Calculated properties

Q: What does r2SCAN+rVV10 give for CsMgPO4·6H2O (P63mc)?
A: The number of electrons in occupied 2p states per O atom is 5.1 and the occupied O 2p band centre relative to the VBM is -2.93 eV.

Task: estimate the r²SCAN result for CuPtPSe2 (Cmc21).
Answer: number of electrons in occupied 3d states per Cu atom 9.7, occupied Cu 3d band center relative to the Fermi level -2.71 eV, number of electrons in occupied 5d states per Pt atom 8.6, occupied Pt 5d band center relative to the Fermi level -4.94 eV, number of electrons in occupied 3p states per P atom 3.3 and occupied P 3p band center relative to the Fermi level -5.15 eV

Q: What does r²SCAN give for scheelite-type SrMoO4 (I41/a)?
A: The number of electrons in occupied 4d states per Mo atom is 3.4, the occupied Mo 4d band centre relative to the VBM is -3.54 eV, the number of electrons in occupied 2p states per O atom is 4.9 and the occupied O 2p band centre relative to the VBM is -1.80 eV.

Q: What does r2SCAN+rVV10 give for K2Sc2UTe6 (potassium scandium uranium telluride) (C2/m)?
A: The number of electrons in occupied 3p states per K atom is 6.0, the occupied K 3p band centre relative to the VBM is -14.24 eV, the number of electrons in occupied 3d states per Sc atom is 1.6, the number of electrons in occupied 6d states per U atom is 2.5, the number of electrons in occupied 5f states per U atom is 2.9 and the occupied U 5f band centre relative to the VBM is -0.70 eV.

Task: estimate the r²SCAN result for Ni3Pd12Zn intermetallic (P4/mmm).
Answer: number of electrons in occupied 3d states per Ni atom 8.7, occupied Ni 3d band center relative to the Fermi level -1.97 eV, number of electrons in occupied 4d states per Pd atom 9.3, occupied Pd 4d band center relative to the Fermi level -2.83 eV, number of electrons in occupied 3d states per Zn atom 10 and occupied Zn 3d band center relative to the Fermi level -7.03 eV

Q: What does r²SCAN give for Sc3NiGe2 (scandium nickel germanide) (Pnma)?
A: The number of electrons in occupied 4p states per Ge atom is 3.5 and the occupied Ge 4p band center relative to the Fermi level is -2.54 eV.

Q: What does r²SCAN give for Cu2HfTeSeS (C2/m)?
A: The number of electrons in occupied 3d states per Cu atom is 9.7, the occupied Cu 3d band centre relative to the VBM is -2.92 eV, the number of electrons in occupied 5d states per Hf atom is 2.9, the number of electrons in occupied 5s states per Te atom is 1.7, the occupied Te 5s band centre relative to the VBM is -12.18 eV and the number of electrons in occupied 5p states per Te atom is 4.6.

Q: What does r²SCAN give for La3Ni8In intermetallic (R3m)?
A: The number of electrons in occupied 5d states per La atom is 2.6, the occupied La 5d band center relative to the Fermi level is -2.91 eV, the number of electrons in occupied 4f states per La atom is 0.3, the occupied La 4f band center relative to the Fermi level is -1.88 eV, the number of electrons in occupied 3d states per Ni atom is 8.8 and the occupied Ni 3d band center relative to the Fermi level is -1.86 eV.

Q: What does r²SCAN give for Ta2NbB4 (Immm)?
A: The number of electrons in occupied 5d states per Ta atom is 4.0, the occupied Ta 5d band center relative to the Fermi level is -3.76 eV, the number of electrons in occupied 4d states per Nb atom is 4.1, the occupied Nb 4d band center relative to the Fermi level is -4.42 eV, the number of electrons in occupied 2p states per B atom is 2.5 and the occupied B 2p band center relative to the Fermi level is -5.58 eV.

Q: What does r²SCAN give for Y6BiP3S2 (C2/m)?
A: The number of electrons in occupied 4d states per Y atom is 2.0, the number of electrons in occupied 6s states per Bi atom is 1.5, the occupied Bi 6s band center relative to the Fermi level is -11.31 eV, the number of electrons in occupied 6p states per Bi atom is 3.8, the occupied Bi 6p band center relative to the Fermi level is -2.57 eV and the number of electrons in occupied 3p states per P atom is 4.0.

Q: What does r2SCAN+U give for KPuVO5 (potassium plutonium vanadium oxide) (C2/c)?
A: The number of electrons in occupied 3d states per V atom is 2.9, the occupied V 3d band centre relative to the VBM is -4.33 eV, the number of electrons in occupied 2p states per O atom is 4.7 and the occupied O 2p band centre relative to the VBM is -3.20 eV.

Task: estimate the r²SCAN result for ZrPd3Ge2 (zirconium palladium germanide) (Pmc21).
Answer: number of electrons in occupied 4p states per Ge atom 2.9 and occupied Ge 4p band center relative to the Fermi level -3.76 eV

Q: What does r2SCAN+U give for AlVAsO6 (P42nm)?
A: The number of electrons in occupied 4p states per As atom is 1.2, the occupied As 4p band centre relative to the VBM is -6.29 eV, the number of electrons in occupied 2p states per O atom is 5.0 and the occupied O 2p band centre relative to the VBM is -3.42 eV.

Task: estimate the r2SCAN+rVV10 result for C15H13Br2MnN3 (P-1).
Answer: number of electrons in occupied 2p states per C atom 2.7, occupied C 2p band centre relative to the VBM -5.65 eV, number of electrons in occupied 4p states per Br atom 5.7 and occupied Br 4p band centre relative to the VBM -2.16 eV

Task: estimate the r²SCAN result for Sc2Pt2Si (scandium platinum silicide) (C2/c).
Answer: number of electrons in occupied 3d states per Sc atom 1.8, occupied Sc 3d band center relative to the Fermi level -2.48 eV, number of electrons in occupied 5d states per Pt atom 9.0, occupied Pt 5d band center relative to the Fermi level -4.09 eV, number of electrons in occupied 3p states per Si atom 3.2 and occupied Si 3p band center relative to the Fermi level -3.66 eV

Task: estimate the r2SCAN+rVV10 result for C10H8N2O2S2Sn (P-1).
Answer: number of electrons in occupied 2p states per N atom 2.2, occupied N 2p band centre relative to the VBM -6.77 eV, number of electrons in occupied 1s states per H atom 0.6, occupied H 1s band centre relative to the VBM -6.30 eV, number of electrons in occupied 5s states per Sn atom 1.7 and occupied Sn 5s band centre relative to the VBM -4.30 eV